First-principles data

When the reaction Si-O + HF → Si-F + H-O of one molecule with one Si-O bond in glassy SiO_x at x = 1.75 (Si40O70 structural model) (at one 1.63 Å bond picked as typical, with the attacked Si bonded to 3 O and 1 Si, and the leaving O to 2 Si at an angle of 147° to the bond) is calculated with transition-state theory on r²SCAN+rVV10 (remark: not checked against measurements; the glass is a bond-switching model; may be several orders of magnitude too high; the attacked bond doesn't fully break; no tunnelling or back reaction), the log₁₀ k (k in s⁻¹, from the reactant complex, 25 °C) is -14.0 and the log10(r/s⁻¹) for the per-bond rate r at 25 °C and an equilibrium gas pressure of 1 bar is -14.7. When the reaction MoO2(acac)2 → MoO2(acac)* + acac* (MoO2(acac)2 = bis(acetylacetonato)dioxomolybdenum) on amorphous TiO2 with 4.1 OH per nm² (1.46 nm² cell) is calculated with rev-vdW-DF2//r²SCAN+rVV10 (remark: r2SCAN+rVV10 missed its lab check on barriers; a higher saddle may lie on the way; a lower, reacted state exists; an unconfirmed saddle; one patch of a glass that a learned potential made), the activation energy from the adsorbed state is 0.78 eV. When vacancy-assisted In migration in orthorhombic Si2Ti in Fddd (on Si's site, paired with a vacancy of Si, axes a < b < c) is calculated with DFT-r2SCAN, the net atomic charge of In from Bader analysis, lowest-energy state is -0.07 e, the μ(In) in the lowest-energy state is 0.0 μB, the ΔV_rel (ground state) is 9.5 Å³, the d_min(In-Ti) in the lowest-energy configuration is 2.64 Å and the d_min(In-Si) in the lowest-energy configuration is 2.73 Å. When the reaction cyclo[CH(O)CH2CH2CHCHCH2CH2CH]* + O* → cyclo[C(O)CH2CH2CHCHCH2CH2CH]* + OH* on Cu(111) is calculated with r²SCAN+rVV10//rev-vdW-DF2 (remark: the same calculation in rev-vdW-DF2 missed its lab check), the barrier height from the separately adsorbed reactants is 1.04 eV. When interstitial Ni in zinc-blende GeSi in F-43m (ordered model, neutral, 1e20 defects/cm³, 300 K, relaxation-time approximation) is calculated with PBEsol (partly with r²SCAN force constants) + T-matrix and Boltzmann transport (remark: the same calculation in r2SCAN missed its lab check; the real, disordered material conducts heat much less well; rough, as an atom is too loosely held to be harmonic), the frequency up to which the spectral thermal conductivity integrates to 50% of κ_lat is 1.3 THz and the phonon mean free path at 50% cumulative thermal conductivity is 910 nm. We ran r²SCAN ΔSCF on r²SCAN+rVV10 geometries on a C atom (bonded to 3 H and Al, and to Rh of the surface; one of 2 alike) of intact adsorbed AlHMe2 on bare (111)-oriented rhodium surface (coverage 1.01 per nm²) (remark: its lab check passed, but had no case like this; at best metastable, as a reacted form is lower) and found that its C 1s core-level binding energy (CLBE, Fermi-level reference, aligned to one measured peak) is 283.63 eV. When Mo3Se4 in R-3 (r2SCAN structure) is calculated with LAK + Boltzmann transport with a constant mean free path (remark: the same calculation in r2SCAN missed its lab check), the apparent carrier concentration from the magnitude of the mean Hall coefficient at 295 K is 0.360 ×10²² cm⁻³ and the Hall-effect mobility at 295 K per nm of carrier mean free path is 2.20 cm² V⁻¹ s⁻¹. When Cu_Al-V_Al pair in tetragonal Al2Cu in I4/mcm is calculated with RPBE (remark: the same calculation in r2SCAN missed its lab check on diffusion in compounds; a lower path may exist), the in-plane migration energy Em (⊥ c) is 0.65 eV, the activation energy for diffusion in the basal plane (formation + migration), stoichiometric crystal at 300 °C is 2.27 eV, the Em along c is 0.56 eV and the activation energy for diffusion along c (formation + migration), stoichiometric crystal at 300 °C is 2.18 eV. When the intrinsic stacking fault (ISF) on (111) in cubic GaSb in F-43m (under 2% compressive biaxial strain in the plane, repeated every 50 Å) is calculated with DFT-r2SCAN (remark: not checked against measurements; a shift away from the gap comes only from the repetition), the theoretical band gap reduction is 0.012 eV, the valence-band offset relative to the perfect crystal (positive when the edge is higher) is 0.023 eV and the ΔEc relative to the perfect crystal (positive = higher in energy) is 0.011 eV. When a Ru interstitial defect (Ru_i) in monoclinic HfO2 (charge +2, spin 1, about Ci symmetry, nucleus: Hf with 7 O at 2.02 to 2.29 Å, 4.73 Å from the atom with the most spin, mean of 2 alike) is calculated with DFT-HSE06 (remark: hardly checked against measurements for such a metal; the ground state is unsure; the isotropic part lacks core polarization), the Hf-177 isotropic HFCC is 4.05 MHz and the ¹⁷⁷Hf anisotropic hyperfine parameter b (A∥ = a + 2b) is 0.53 MHz. We ran harmonic transition-state theory on rev-vdW-DF2 on SiCl3CH2CHCH2(ads) → CH2CHCH2(ads) + SiCl3(ads) on NiSi2(111) with Si termination (remark: this method missed its lab check on barriers) and found that its log10 of the forward rate constant in s⁻¹ at 200 °C is -1.0, its log10 of the forward rate constant in s⁻¹ at 300 °C is 1.6, its log10 of the forward rate constant in s⁻¹ at 400 °C is 3.4, its log10 of the reverse rate coefficient in s⁻¹ per surface site at 300 °C, for unit coverages of the reacting species is -1.8 and its log10 of the reaction probability per incident gas molecule at 300 °C is -7.9. We ran DFT-r2SCAN on the recoil ejection of SiF from the surface of (100) silicon substrate, originally bare with buckled dimers in a p(2×2) pattern, that has taken up 6.8 × 10¹⁴ F atoms cm⁻² (kick along the outward normal to the group SiF as a whole, which has 3 Si-Si bonds to the surface and whose Si lies 1.51 Å below the highest atom, 1.18 nm² cell at 0 K) and found that its mean length of its Si-Si bonds to the surface (before the kick) is 2.37 Å, its Si-F bond length within the group (before the kick) is 1.61 Å and its net Bader (AIM) charge on the group in the pre-recoil state is -0.03 e. We ran r²SCAN+rVV10//rev-vdW-DF2 on the reaction C2H5* + O* → C2H4* + OH* on the Ni(111) surface (remark: the same calculation in rev-vdW-DF2 missed its lab check) and found that its barrier height from the separately adsorbed reactants is 0.93 eV. We ran PBEsol + Boltzmann transport on hcp Ru(0001) roughened by 0.5 monolayer of its own atoms on random lattice sites and then under a thin melt-quenched RuO2 layer (layer of 41 atoms per nm², mean of 2 samples, 101 Å² surface cell) (remark: the same calculation in r2SCAN missed its lab check; a learned potential made the layer) and found that its diffuse scattering fraction 1 - p (0 for specular scattering) is 0.794 and its slope of film resistivity versus inverse thickness per surface, thick-film limit is 5.71 μΩ cm nm. We ran ωB97X-D3(BJ) on the gas-phase oxidative addition Ni(PF3)3 + Si2H6 → Ni(SiH3)2(PF3)3 and found that its q(Ni) (Hirshfeld, reactant 1) is -0.19 e, its silicon-silicon internuclear separation in the reacting bond of the second reactant is 2.33 Å, its Mayer bond index of the reacting Si–Si bond of the second reactant is 0.95 and its Hirshfeld charge of the reacting Si atom in the second reactant is 0.2 e. We ran PBE0-D4//rev-vdW-DF2 on solid Ru(C10H14)(C10H8) (C10H14 has SMILES CC1=CCC2C=CCC1C2, C10H8 has SMILES c1ccc2ccccc2c1) (molecular crystal, space group P21/c, 4 formula units per primitive cell) (remark: the same calculation in rev-vdW-DF2 missed its lab check on differences between like compounds) and found that its static energy of sublimation ΔE_sub, phonons and molecular vibrations excluded is 114.2 kJ/mol, its ΔH_subl at 298 K (est., static energy less 2RT) is 109.3 kJ/mol and its D4 dispersion contribution to the static sublimation energy is 129.4 kJ/mol. We ran LAK on r²SCAN geometries on an O atom (bonded to 1 In, 1 Ga and 1 Zn; 3.13 Å from the defect) at an O vacancy (charge 0; the missing O was bonded to 1 In and 1 Ga; nearest metals In at 1.6 Å, Ga at 1.6 Å, In at 3.2 Å, Zn at 3.6 Å and Ga at 3.8 Å) in a-InGaZnO4 (low density, 4.75 g/cc) (remark: such values missed their lab check; a learned potential made the glass) and found that its electric quadrupole coupling constant C_Q of the O-17 nucleus is 3.54 MHz. When the process HF + SiH3(OSiH3) → SiH3F + SiH3(OH) in the aqueous phase (undissociated molecules at 1 mol/L in pure water, no explicit solvent) is calculated with ωB97M-V/SMD//B3LYP-D4 (remark: checked against only a few measurements; the continuum hydrates HF too weakly), the Gibbs free energy of reaction at 25 °C is -26.1 kJ/mol and the reaction energy (electronic, no ZPE or thermal corrections) is -24.4 kJ/mol. When a stack of WSe2, MoSe2 and WSe2 (bottom to top) in AbA BcB CbC stacking (sites lettered from the bottom, anions in capitals, strained to a common lattice) is calculated with DFT (LDA) (remark: not checked against measurements), the valence band edge referenced to the upper vacuum level is -5.175 eV and the CB edge position vs. top vacuum level is -4.162 eV. When HfPdGe in P21/m (r2SCAN structure, axes b < a < c) is calculated with r²SCAN + SOC + Boltzmann transport with a constant mean free path (remark: the same calculation in r2SCAN missed its lab check; so anisotropic that a polycrystal's value can lie far from the mean), the directional mean of the ordinary Hall coefficient for ωcτ ≪ 1 at 295 K (RH < 0 for electrons) is 9.73 ×10⁻¹⁰ m³/C. We ran DFT (LDA) on Mg-Nb co-doped h-BN-like GaN (16.7% Mg, 8.33% Nb of cation sites), constrained to be planar (stress-free, one quasi-random Ga36Mg8Nb4N48 cell) (remark: not checked against measurements) and found that its lattice parameter a is 3.358 Å and its unit-cell edge c is 4.523 Å. We ran B2GP-PLYP-D3(BJ)//ωB97X-D3(BJ) on the dissociative (e,2e) reaction of gas-phase WO2S leading to neutral WOS and the O⁺ ion (remark: not checked against measurements; a ground state's spin is unsure) and found that its Eth (thermochemical, 0 K) is 20.24 eV. We ran RPBE on the N-terminated rock-salt TiN(111) / C54 TiSi2(001) junction (listed from the bottom up, matched at 7:3 surface cells, strained by up to 2.3%, each crystal's close-packed rows turned from the last one's by 18°, with a the shortest axis and c the longest) (remark: the same calculation in r2SCAN missed its lab check; an idealized interface; a lower structure may exist) and found that its TiSi2-on-TiN work of adhesion is 2.05 J m⁻². When a Zn atom (bonded to 3 O; 3.27 Å from the defect) at an O vacancy holding one H (charge +1; as H on metal; the missing O was bonded to 1 In, 1 Ga and 1 Zn; nearest metals Ga at 1.8 Å, Zn at 2.0 Å, In at 2.5 Å, Zn at 3.3 Å and In at 3.8 Å) in amorphous 5:1:6 indium-gallium-zinc oxide is calculated with DFT-r2SCAN (remark: such values missed their lab check; a learned potential made the glass), the ⁶⁷Zn C_Q is 50.1 MHz and the quadrupole asymmetry parameter η is 0.23. We ran r²SCAN+rVV10 on antipolar orthorhombic Pbca HfO2 with a titanium cation fraction of 9.38% (stress-free, one quasi-random Hf29Ti3O64 cell) and found that its Q_Bader(Ti), mean is 2.36 e, its Q_Bader(Hf), mean is 2.73 e and its Q_Bader(O), mean is -1.35 e. We ran HSE06 ΔSCF on r²SCAN geometries on an O atom (neighbours Ga at 1.82 Å (which has 3 O), Zn at 1.93 Å (4 O), In at 2.08 Å (5 O); 2.62 Å from the defect) at an O vacancy holding one H (charge +1; as H on metal; the missing O was bonded to 1 In and 2 Ga; nearest metals Ga at 1.8 Å, In at 1.9 Å, Ga at 2.2 Å, Ga at 3.6 Å and Ga at 3.7 Å) in amorphous 1:2:1 indium-gallium-zinc oxide (remark: not checked against measurements; a learned potential made the glass; includes a lasting rearrangement of the glass; without the cell's charged background, about 0.2 eV higher per unit of positive charge) and found that its O 1s core-level binding energy shift relative to the O average in the defect-free film is -0.15 eV. When a Zn atom (bonded to 5 O at 1.93 to 2.32 Å) in amorphous In-Ga-Zn oxide (In:Ga:Zn = 1:1:2) (defect-free, quenched sample 6) is calculated with DFT-r2SCAN (remark: such values missed their lab check; a learned potential made the glass), the ⁶⁷Zn C_Q is -23.1 MHz and the quadrupole asymmetry parameter η is 0.50. We ran RPBE on F at the Ir/TiN coincidence phase boundary with (111) planes facing each other and N-terminated TiN (one solute atom per 1.02 nm², matched at 16:13 surface cells, rotated by 13.9°, TiN strained by 0.8% and 0.8%) (remark: the same calculation in r2SCAN missed its lab check; an idealized interface, with no sites tried inside the TiN) and found that its free-surface minus interface segregation energy per solute atom (Rice-Wang, negative = embrittling), with the solute on the TiN fracture surface is -2.42 eV. We ran B2GP-PLYP-D3(BJ)//ωB97X-D3(BJ) on the gas-phase dissociative electron attachment e⁻ + Al(dmae) → Al⁻ + dmae (dmae: 2-dimethylaminoethoxo) (remark: not checked against measurements) and found that its Eth (thermochemical, 0 K) is 5.08 eV. We ran transition-state theory on rev-vdW-DF2//r²SCAN+rVV10 on 1,2,4-triazole adsorbed on amorphous Si3N4 surface with 4.3 NH2 nm⁻² and 4.3 NH nm⁻² (1.16 nm² cell) (remark: not checked against measurements; one patch of a glass that a learned potential made; the slab has a lower form) and found that its Arrhenius activation energy of molecular desorption at 250 °C is 0.92 eV, its log10(k_des/s⁻¹) for molecular desorption at 150 °C is 6.2, its log10(k_des/s⁻¹) for molecular desorption at 250 °C is 8.3, its log10(k_des/s⁻¹) for molecular desorption at 350 °C is 9.7 and its log10(k_des/s⁻¹) for molecular desorption at 450 °C is 10.7. We ran r²SCAN+rVV10 on cubic zinc-blende GaN with 4.17% of the cations substituted by Gd (stress-free, one quasi-random Ga46Gd2N48 cell) and found that its CN_eff(Ga) is 4.0, its average bond length of Ga is 1.949 Å, its CN_eff(Gd) is 4.0, its average bond length of Gd is 2.214 Å, its CN_eff(N) is 3.9 and its average bond length of N is 1.953 Å. When As_Mo in Mo3Si(110) (Si-terminated, site depth 1.5 Å) (As relaxes off the site) is calculated with BEEF-vdW on rescaled rev-vdW-DF2 geometries (remark: the same calculation in rev-vdW-DF2 missed its lab check on pure metals), the formation energy of substitutional As at the Mo site relative to AsH3(g) − 3/2 H2(g) and Mo(s) is -0.05 eV and the E_segr from a like site at 4.1 Å depth to this site (negative if exothermic) is -1.16 eV.